Computed values

Crystal, Space group, System, Method, Result
Mg9Si5, P63/m, "Sb substituting for Si (site 1 of 3), 1 in 10", DFT (r2SCAN), lattice constant a 7.148 angstrom; unit cell dimension c 12.52 angstrom; avg. dopant–NN distance (9 neighbors) 2.989 angstrom; relative change in volume per atom 2.086 %
Ba2PdCuAl6, R-3m, "lanthanum on the barium site, 1 in 8", DFT (r2SCAN), lattice constant a 6.600 angstrom; unit cell dimension c 17.91 angstrom; avg. dopant–NN distance (22 neighbors) 3.771 angstrom; relative change in volume per atom -1.083 %
In8N3As5, Pmm2, "selenium on the arsenic site (site 1 of 3), 1 in 10", DFT (r2SCAN), lattice constant a 4.019 angstrom; b 16.34 angstrom; unit cell dimension c 5.615 angstrom; avg. dopant–NN distance (4 neighbors) 2.788 angstrom; relative change in volume per atom 0.645 %
Ti2FeIr, P4/mmm, "cobalt on the iron site, 1 in 8", DFT (PBEsol), lattice constant a 2.979 angstrom; unit cell dimension c 6.130 angstrom; avg. dopant–NN distance (8 neighbors) 2.555 angstrom; relative change in volume per atom 0.111 %